First-principles data

plutonium triiodide (PuI₃) [Cmcm, No. 63], sheet, 2-layer-thick film by rVV10+U → net spin moment 1.26 μB per atom
CuCo [R3̄m, No. 166] by HSE06 → net spin moment 0.92 μB per atom
Ga₃FeMg₂ [Cmcm, No. 63], (010) face, 8.5 Å thick layer by HSE06 → net spin moment 0.46 μB per atom
Pt₄VTa₃ [Fmm2, No. 42] by r2SCAN → net spin moment 0.11 μB per atom
Ni₃Co [C2/m, No. 12] by mBEEF → net spin moment 0.98 μB per atom; vs observed: Co0.25Ni0.75 (alloy, fcc, Fm-3m): saturation moment per atom 0.876 μB (298 K)
PrAgSb2 [P4/nmm] by HSE06 → net spin moment 0.51 μB per atom
RhTiCoSe₄ [Cm, No. 8], (010) face, 3.5 Å thick layer by HSE06 → net spin moment 0.29 μB per atom
Rh₆Mn₆ScLaP₈ [P6̄m2, No. 187] by r2SCAN → net spin moment 0.58 μB per atom
Sr2FeO3Br [P4/nmm] by LDA → net spin moment 0.62 μB per atom
Fe3Sn, (10-10) film, about 9 Å thick by MS-PBEl → net spin moment 1.81 μB per atom
RhIr₂, (001) film, around 11 angstroms thick, outermost rhodium swapped out for cobalt by r2SCAN → net spin moment 0.37 μB per atom
Hg₂U [P6/mmm, No. 191], (101̄0) face, 4.4 Å thick layer by PBEsol+SOC → net spin moment 1.16 μB per atom
Co₄TaNb₃Si₄ [Pmm2, No. 25] by r2SCAN → net spin moment 0.37 μB per atom
Fe3CoPt4Ni6 [Pm] by HSE06 → net spin moment 1.29 μB per atom
FeTaB₄ [P6/mmm, No. 191], (112̄0) face, 6.2 Å thick layer by PBEsol+SOC → net spin moment 0.19 μB per atom
NiFeSe₄ [C2/m, No. 12], sheet, 2-layer-thick film by rVV10 → net spin moment 0.25 μB per atom
LaCo2 [P6/mmm] by OFR2 → net spin moment 0.46 μB per atom
Zn₄Pt₅Fe [P4/mmm, No. 123], (110) face, 4.0 Å thick layer by PBEsol → net spin moment 0.35 μB per atom
Co₂MnTa [Fm3̄m, No. 225], (110) face, 8.3 Å thick layer by r2SCAN → net spin moment 1.45 μB per atom
Pd₃Eu [Pm3̄m, No. 221] by r2SCAN → net spin moment 1.63 μB per atom
MnTlSbI₆ [P312, No. 149], (112̄0) face, 11.3 Å thick layer by r2SCAN → net spin moment 0.56 μB per atom
CrLiSe₂ [P3̄m1, No. 164], (112̄0) face, 10.9 Å thick layer by r2SCAN+rVV10 → net spin moment 0.75 μB per atom
Cu₃NiCo₂ [P3m1, No. 156] by SCAN+rVV10 → net spin moment 0.72 μB per atom
SnAlMn₄C₂ [P6̄m2, No. 187], (112̄0) face, 7.3 Å thick layer by HISS (remark: not the ground state) → net spin moment 1.54 μB per atom